First-principles data

amorphous HfO2 with 6.7 F per nm², ligand transfer F* + Al(C2H5)3 → C2H5* + AlF(C2H5)2, which hands C2H5 to a top Hf atom (originally bonded to 5 F and 1 O), 1.19 nm² cell by ωB97M-V//r2SCAN+rVV10 (remark: not checked against measurements; one patch of a glass that a learned potential made; the surface is metastable, as it has a lower form) => E_ads before reaction (negative = bound) -1.56 eV, overall reaction energy, separated reactants to separated products 0.12 eV, final-state energy before desorption, relative to the separated reactants -1.84 eV, desorption energy of the volatile product 1.96 eV
1.85 at.% Al-substituted Ge (Fd-3m, impurity density 8.1×10²⁰ cm⁻³), periodically repeated neutral dopants, lattice constants fixed at the undoped r2SCAN values, no SOC, L-point conduction band edge by r2SCAN (remark: not checked against measurements) => Fermi level position below the VBM in a rigid-band model of the undoped host with the same number of holes 0.364 eV, N(E_F) of the undoped host with rigid bands at the same hole concentration 3.7e+21 per eV per cm³
3R-MoS2 (space group R3m), interstitial As by r2SCAN+rVV10 (remark: the spin is unsure; a lower state may be missing) => number of unpaired electrons in the +3 charge state 0.0, number of unpaired electrons in the +2 charge state 1, number of unpaired electrons in the -1 charge state 0.0, μ_As in the PAW sphere at defect charge state q = +2 0.19 Bohr magnetons
H-terminated Si(100)-(2×1), one H per surface dimer atom, AsH3 adsorbed, supercell area 1.18 nm², p_gas = 10 Pa by transition-state theory on HSE06-D3(BJ)//r2SCAN+rVV10 (remark: not checked against measurements) => log10 θ_mol,eq (fractional, non-reactive) at 250 °C -8.0
dissociation of VBr⁺ in vacuum into a neutral vanadium atom and a singly charged bromine cation by ωB97M-V//ωB97X-D3(BJ) (remark: not checked against measurements; includes a large, rough spin-orbit shift; a ground state's spin is unsure) => D(0 K) 7.93 eV
amorphous In-Ga-Zn oxide (In:Ga:Zn = 1:1:2), O atom (bonded to 1 In, 1 Ga and 1 Zn; to 1 In, 1 Ga and 3 Zn without the defect; 2.89 Å from the defect) at an O vacancy (charge +2; the missing O was bonded to 2 In and 2 Zn; nearest metals Zn at 1.7 Å, In at 2.6 Å, Ga at 3.0 Å, Zn at 3.1 Å and Zn at 3.2 Å) by LAK on r2SCAN geometries (remark: such values missed their lab check; a learned potential made the glass; includes a lasting rearrangement of the glass) => NQCC C_Q for ¹⁷O 3.42 MHz
CaF2 (space group #225), As replacing F, growth conditions chosen to minimise the dopant's formation energy, chemical potentials of -0.06 eV (As) and -5.12 eV (F) referenced to the elements by r2SCAN with HSE06 band edges (remark: an unsure finite-size correction; not checked against measurements) => E_form at the VBM (q = +4) -11.64 eV, E_form at the VBM (q = +3) -8.35 eV
hcp Ru (space group P63/mmc) by r2SCAN + Boltzmann transport => electrical resistivity due to phonon scattering at 295 K, current along a 7.01 uOhm cm, electrical resistivity due to phonon scattering at 295 K, current along c 5.39 uOhm cm, directionally averaged electron-phonon resistivity at 295 K 6.37 uOhm cm
amorphous phase of InGaZnO4 (3 K/ps quench), O atom (bonded to 3 Ga; 3.03 Å from the defect) at an O vacancy (charge 0; the missing O was bonded to 3 In; nearest metals In at 1.7 Å, In at 2.1 Å, In at 2.4 Å, Ga at 2.9 Å and Ga at 3.5 Å) by r2SCAN (remark: not checked against measurements; a learned potential made the glass; with the core hole its sign may differ) => initial-state O 1s core-level binding energy shift relative to the O average in the defect-free film 0.06 eV, initial-state chemical shift of the O 1s XPS binding energy from the same atom's defect-free value 0.23 eV
amorphous Si3N4 with 4.3 NH2 and 4.3 NH per nm², MoCl5 adsorbed on a full inhibitor layer of 2,2,6,6-tetramethyl-3,5-heptanedione (enol) (bound by Hthd + NH2* → C11H19O2* + NH3; 1.7 per nm²), less one molecule per cell,, 1.16 nm² cell by r2SCAN+rVV10 (remark: not checked against measurements; one patch of a glass that a learned potential made; the adsorbed precursor is ionized, so this holds only at about one per cell; the reference layer relaxed to a lower form; the slab has a lower form) => energy change on adsorption of the intact molecule (negative if bound) -1.14 eV
clean MgO(100) surface, reaction Mg* + HCOOH(g) → Mg(HCOO)* + H* (on O) at a top Mg atom (originally bonded to 5 O), 1.41 nm² surface cell by r2SCAN+rVV10 (remark: not checked against measurements) => ΔE of ligand uptake -1.65 eV
bare Ir(111) slab, surface Ir atom (bonded to 9 Ir, and to C of the adsorbate; 0.2 Å above the adsorbate-free surface's top heavy atom; one of 2 alike) beside reacted Cr(CO)6 (split into C4CrO4 (on Ir) and 2 × CO (on Ir)), at a coverage of 0.98/nm² by r2SCAN ΔSCF on r2SCAN+rVV10 geometries (remark: its lab check passed, but had no case like this; other products may be lower) => BE(Ir 4f7/2) relative to the Fermi edge with single-line experimental calibration 61.10 eV, Ir 4f7/2 core-level shift with respect to the substrate line 0.29 eV, initial-state contribution to the Ir 4f7/2 core-level shift relative to the substrate peak -0.05 eV, Ir 4f7/2 core-level shift from the substrate line (final-state part only) 0.34 eV
gaseous CrF5, name: chromium pentafluoride by binary-encounter-Bethe (BEB) theory on Hartree-Fock orbitals with an ωB97M-V threshold (remark: not checked against measurements; Hartree-Fock's electronic state may differ from DFT's) => electron-impact total ionization cross section (TICS) at 15 eV 0.0617 Å², electron-impact total ionization cross section (TICS) at 20 eV 0.520 Å², electron-impact total ionization cross section (TICS) at 30 eV 2.57 Å², electron-impact total ionization cross section (TICS) at 50 eV 5.17 Å², electron-impact total ionization cross section (TICS) at 70 eV 6.44 Å², electron-impact total ionization cross section (TICS) at 100 eV 7.20 Å²
Cd(HO2)(H2O)5⁺ (aq), octahedral, singlet, ligand bound by 1 O, protonated at O; ligand, in any protonation state: peroxide by ωB97M-V/SMD//B3LYP-D4 with no outer waters (remark: a structure keeps a stray imaginary mode) => Wiberg index of the cadmium–oxygen bond to the ligand 0.20, lowest Cd–O(H2O) WBI 0.09, highest Wiberg bond index (WBI) between Cd and a coordinated water molecule 0.10
gas-phase oxidative addition IrCp(CO) + H2 → IrH2Cp(CO) by ωB97X-D3(BJ) => reaction entropy change ΔS at 298 K and a pressure of 1 bar -138.4 J/(mol K), zero-point vibrational energy contribution to the heat of reaction 21.3 kJ mol⁻¹
amorphous SiO2 surface model (OH coverage = 4.1 nm⁻²), band of the antisymmetric Si-O stretch of O bonded to two Si (one mode per cell) at the reacting site after the step O-SiHCl2* + H2O → O-SiHCl(OH)* + HCl (earlier: SiHCl3 binds at O-H and loses Cl as HCl), cell area 1.5 nm² by rev-vdW-DF2 (remark: such values missed their lab check in r2SCAN+rVV10; one small patch, and a learned potential made the glass; the product may have lower forms) => harmonic frequency 1073 cm^-1
NH2-adsorbed hydroxylated anatase TiO2 (001) surface, 4.7 terminal OH groups/nm², 0.78 intact molecules per nm² by ωB97M-V//r2SCAN+rVV10 (remark: not checked against measurements; the real surface's reconstruction is left out) => adsorption energy E_ads (negative = exothermic) -0.64 eV
C (space group Fd-3m), vacancy of C next to a vacancy of C, charge 0, spin 1, about C2 symmetry by r2SCAN on HSE06 geometries (remark: such values missed their lab check; the ground state is unsure; may be spin-contaminated; not corrected for spin contamination) => ZFS parameter D (spin-spin only) 4368 MHz, magnitude of the zero-field splitting parameter E (spin-spin contribution only) 497 MHz
Cu(111) (clean surface), reaction Ru(EtCp)2 → C14H17Ru* + H* (by C-H scission; Ru(EtCp)2 = bis(ethylcyclopentadienyl)ruthenium) at a full inhibitor layer of pyrrole (bound by pyrrole → C4H4N* + ½ H2; 4.0 per nm²), 1.48 nm² supercell by r2SCAN+rVV10 (remark: not checked against measurements) => transition-state energy relative to the separated reactants 1.04 eV, activation energy E_a referenced to the adsorbed state 2.05 eV, transition-state energy difference between the inhibited and uninhibited surfaces (inhibited − uninhibited, each at its best site) 1.08 eV
H loss from SiH4* to form SiH3* and H* on the Si-terminated (112) facet of tetragonal-phase MoSi2 already carrying 16.9 Si adatoms per nm², surface cell area 1.24 nm² by RPBE//rev-vdW-DF2 (remark: not checked against measurements; the surface itself rearranges; the layer rearranges into a lower form than its reference; the layer has a lower arrangement that the search missed) => reaction energy with each species adsorbed separately -1.45 eV
gaseous IrHF2⁺, quartet, cation of: difluorohydridoiridium by ωB97M-V//ωB97X-D3(BJ) (remark: the doublet is spin-contaminated, so the true gap may differ much) => E_el(doublet) − E_el(quartet) 0.34 eV
crystalline NiCl2 (space group R-3m), etch reaction NiCl2(s) + PEt3(g) → NiCl2(PEt3)(g) by r2SCAN+rVV10 (remark: a structure isn't fully relaxed; another spin state is close in energy) => overall reaction energy, normalised to the number of atoms removed 0.77 eV
gaseous Ti(OtBu)2⁻, doublet, anion of: bis(tert-butoxo)titanium by ωB97M-V//ωB97X-D3(BJ) => relative electronic energy of the quartet state (doublet = 0) 0.71 eV
wurtzite GaN (space group #186), complex of a H interstitial defect and a missing Ga atom, charge -1, C1 but nearly Cs symmetry, local vibrational mode: the 3rd highest of 4, a bend or wag of H across its bond to N by HSE06 at r2SCAN's lattice => harmonic vibrational frequency 1009 cm^-1